First-principles data

PET-MAD-S 1.6 (machine-learned potential) predicts that Hf$_3$Si$_4$N$_7$ [Immm, #71] has a mean atomic volume of 9.8 Å^3/atom.

PET-OMat-S (machine-learned potential) gives Pt$_5$Ni$_3$Ge$_2$Si$_6$ [Pm, #6] (-1.2% uniaxial strain along [100]) a mean atomic volume of 14.5 Å^3/atom.

DFT (PBE) gives Y2O3 [R-3c] a density ρ of 5.078 g/cm^3, a nearest-neighbor distance averaged over all atoms of 2.244 angstrom, a cell parameter a of 5.804 angstrom, a lattice parameter c of 15.19 angstrom and an average distance from the Y site to its 6 nearest neighbors of 2.305 angstrom. Experiment gives Y2O3 (Ia-3) a density of 5.01 g/cm³ (298 K).

DFT (PBE) gives InGa$_2$AlO$_6$ [Cm, #8] (+2.25% shear strain between [001] and [010]) a nearest-neighbor distance averaged over all atoms of 1.874 angstrom, a shortest Ga nearest-neighbour distance of 1.830 angstrom and a first-shell Ga bond distance (max.) of 2.232 angstrom.

HSE06@PBE gives a sheet of Bi4SeTe5 (+3.6% uniaxial strain in its plane, at right angles to a shortest lattice vector, other dimensions held) an ionization energy of 5.59 eV.

DFT (PBEsol) gives PdNiGe [Amm2, #38] a mean atomic volume of 13.3 Å^3/atom.

HSE06+D3(BJ) gives AgAu2N [P4/mmm] (-1% biaxial strain in the (001) plane) a calculated E$_g$^dir of 0.967 eV.

DFT (PBE) gives Sr2TiSnO6 [I4/m] (+3% uniaxial strain along [001], other dimensions held) a nearest-neighbor distance averaged over all atoms of 2.138 angstrom, a shortest Ti nearest-neighbour distance of 1.976 angstrom and a first-shell Ti bond distance (max.) of 2.044 angstrom.

r2SCAN meta-GGA predicts that Al$_2$GaN$_3$ [P3m1, #156] has a compression modulus of 207 GPa.

PBE+D2 predicts that Al$_4$TeSe$_2$S [P3m1, #156] (+1.5% biaxial strain in the (0001) plane) has a mean atomic volume of 25.7 Å^3/atom.

HSE06@PBE predicts that Mo$_4$S$_3$Se$_4$Te [Pm, #6] (+0.5% uniaxial strain along [010]) has a calculated band gap of 1.00 eV.

DFT (PBE) predicts that rock salt TaC [Fm$\bar{3}$m, #225] has an elastic stiffness coefficient c$_{44}$ of 184.5 GPa, a Poisson's ratio (Voigt–Reuss–Hill average) of 0.219, a longitudinal sound speed in the polycrystalline material of 6.607 km/s, a polycrystalline shear wave velocity of 3.962 km/s and a Debye temperature Θ$_D$ from the average sound velocity of 585.2 K. Measurements on it find a C44 of 190 GPa (B1, single crystal, neutron data), a Poisson's ratio of 0.24 (face centered cubic) and a Debye temperature of 489 K (calorimetric, computed per mole of metal atoms only, low-temperature specific heat).